Calculated properties

| compound | symmetry | case | functional | result |
|---|---|---|---|---|
| In11HfSn4O24 | C2 | wavelength: 633, thickness: 10 | r2SCAN+rVV10 | colour coordinate a* 2; b* 9; CIELAB chroma 10; fraction of incident solar radiation absorbed by a flat surface 82 %; visible light transmission (VLT) at 10 nm film thickness 80 %; width of the energy window where the principal components of Re ε differ in sign 0.26 eV |
| Hf₂GaInN₂Cl₂ | P3̄ | wavelength: 633, thickness: 10 | r2SCAN+rVV10 | colour coordinate a* -1; b* 13; CIELAB chroma 13; fraction of incident solar radiation absorbed by a flat surface 34 %; visible light transmission (VLT) at 10 nm film thickness 62 %; width of the energy window where the principal components of Re ε differ in sign 1.41 eV |
| Hf₃MgN₄ | Pm3̄m | wavelength: 633, thickness: 10 | r2SCAN | colour coordinate a* -13; b* 39; CIELAB chroma 41; fraction of incident solar radiation absorbed by a flat surface 31 %; visible light transmission (VLT) at 10 nm film thickness 69 %; width of the energy window where the principal components of Re ε differ in sign 0.00 eV |
| GaCs₇As₂ | Immm | wavelength: 555, thickness: 200 | r2SCAN | colour coordinate a* 2; b* -12; CIELAB chroma 12; fraction of incident solar radiation absorbed by a flat surface 76 %; visible light transmission (VLT) at 200 nm film thickness 8 %; width of the energy window where the principal components of Re ε differ in sign 0.00 eV |
| Ga₂NiMgCu₄S₈ | I4̄m2 | wavelength: 555, thickness: 200 | r2SCAN | colour coordinate a* 7; b* -13; CIELAB chroma 15; fraction of incident solar radiation absorbed by a flat surface 66 %; visible light transmission (VLT) at 200 nm film thickness 17 %; width of the energy window where the principal components of Re ε differ in sign 0.00 eV |
| Cs2Au | Pbcn | wavelength: 1550, thickness: 10 | r2SCAN | colour coordinate a* 20; b* 40; CIELAB chroma 45; fraction of incident solar radiation absorbed by a flat surface 78 %; visible light transmission (VLT) at 10 nm film thickness 84 %; width of the energy window where the principal components of Re ε differ in sign 0.00 eV |
| Ag₃Rb₄O₂ | P321 | wavelength: 633, thickness: 10 | r2SCAN+rVV10 | colour coordinate a* -9; b* 55; CIELAB chroma 56; fraction of incident solar radiation absorbed by a flat surface 46 %; visible light transmission (VLT) at 10 nm film thickness 91 %; width of the energy window where the principal components of Re ε differ in sign 1.02 eV |
| Rb₄Cs₂O | I4₁/acd | wavelength: 633, thickness: 10 | PBEsol | colour coordinate a* 1; b* 57; CIELAB chroma 57; fraction of incident solar radiation absorbed by a flat surface 41 %; visible light transmission (VLT) at 10 nm film thickness 93 %; width of the energy window where the principal components of Re ε differ in sign 0.00 eV |
| HfN | P63/mmc | wavelength: 1000, thickness: 10 | r2SCAN | colour coordinate a* 0.00; b* 8; CIELAB chroma 8; fraction of incident solar radiation absorbed by a flat surface 41 %; visible light transmission (VLT) at 10 nm film thickness 23 %; width of the energy window where the principal components of Re ε differ in sign 0.00 eV |
| YSiS | P3m1 | wavelength: 633, thickness: 10 | PBEsol | colour coordinate a* 2; b* -21; CIELAB chroma 22; fraction of incident solar radiation absorbed by a flat surface 47 %; visible light transmission (VLT) at 10 nm film thickness 73 %; width of the energy window where the principal components of Re ε differ in sign 0.00 eV |
| AuCs₉O | Cmmm | wavelength: 633, thickness: 10 | r2SCAN | colour coordinate a* 18; b* 39; CIELAB chroma 43; fraction of incident solar radiation absorbed by a flat surface 59 %; visible light transmission (VLT) at 10 nm film thickness 91 %; width of the energy window where the principal components of Re ε differ in sign 0.00 eV |
| Cr₅Na₉O₁₀ | P3̄m1 | wavelength: 633, thickness: 10 | r2SCAN | colour coordinate a* 39; b* 11; CIELAB chroma 40; fraction of incident solar radiation absorbed by a flat surface 54 %; visible light transmission (VLT) at 10 nm film thickness 89 %; a* minus b* in the CIE L*a*b* colour space 28 |
| Bi₂CaSr₆F₁₀ | I4/mmm | - | r2SCAN | colour coordinate a* 18 |
| Hf₃GaInN₃SeBr | P3̄ | wavelength: 633, thickness: 10 | r2SCAN+rVV10 | colour coordinate a* 1; b* 51; CIELAB chroma 51; fraction of incident solar radiation absorbed by a flat surface 42 %; visible light transmission (VLT) at 10 nm film thickness 65 %; width of the energy window where the principal components of Re ε differ in sign 1.83 eV |
| Al₁₁Cu₅Li₁₆ | F4̄3m | wavelength: 633, thickness: 10 | PBEsol | colour coordinate a* 4; b* -23; CIELAB chroma 24; fraction of incident solar radiation absorbed by a flat surface 30 %; visible light transmission (VLT) at 10 nm film thickness 51 %; width of the energy window where the principal components of Re ε differ in sign 0.00 eV |
| LiPo4Te3 | P3121 | wavelength: 633, thickness: 10 | r2SCAN | colour coordinate a* 0.00; b* 1; CIELAB chroma 1; fraction of incident solar radiation absorbed by a flat surface 7 %; visible light transmission (VLT) at 10 nm film thickness 39 %; width of the energy window where the principal components of Re ε differ in sign 0.00 eV |
| K2Li2Ba4Ag4Po3Te9 | Pmm2 | wavelength: 633, thickness: 10 | r2SCAN+rVV10 | colour coordinate a* 36; b* -1; CIELAB chroma 36; fraction of incident solar radiation absorbed by a flat surface 50 %; visible light transmission (VLT) at 10 nm film thickness 87 %; width of the energy window where the principal components of Re ε differ in sign 1.74 eV |
| VSc₂₃O₃₂ | P4/mmm | wavelength: 633, thickness: 10 | r2SCAN | colour coordinate a* 44; b* 34; CIELAB chroma 55; fraction of incident solar radiation absorbed by a flat surface 54 %; visible light transmission (VLT) at 10 nm film thickness 87 %; width of the energy window where the principal components of Re ε differ in sign 0.00 eV |
| AlZnCuAgS₄ | I4̄ | wavelength: 1064, thickness: 10 | r2SCAN+rVV10 | colour coordinate a* -4; b* -7; CIELAB chroma 8; fraction of incident solar radiation absorbed by a flat surface 77 %; visible light transmission (VLT) at 10 nm film thickness 90 %; width of the energy window where the principal components of Re ε differ in sign 0.00 eV |
| RbB₄N₄ | P6̄m2 | wavelength: 1550, thickness: 10 | r2SCAN | colour coordinate a* -2; b* 22; CIELAB chroma 22; fraction of incident solar radiation absorbed by a flat surface 61 %; visible light transmission (VLT) at 10 nm film thickness 93 %; width of the energy window where the principal components of Re ε differ in sign 0.79 eV |
| Hg₂TeF₅ | Cm | wavelength: 633, thickness: 10 | r2SCAN | colour coordinate a* -5; b* 39; CIELAB chroma 39; fraction of incident solar radiation absorbed by a flat surface 57 %; visible light transmission (VLT) at 10 nm film thickness 97 %; width of the energy window where the principal components of Re ε differ in sign 1.95 eV |
| PbY2Mn3Te14 | P4mm | wavelength: 633, thickness: 10 | r2SCAN+rVV10 | colour coordinate a* 19; b* -8; CIELAB chroma 20; fraction of incident solar radiation absorbed by a flat surface 44 %; visible light transmission (VLT) at 10 nm film thickness 62 %; width of the energy window where the principal components of Re ε differ in sign 1.73 eV |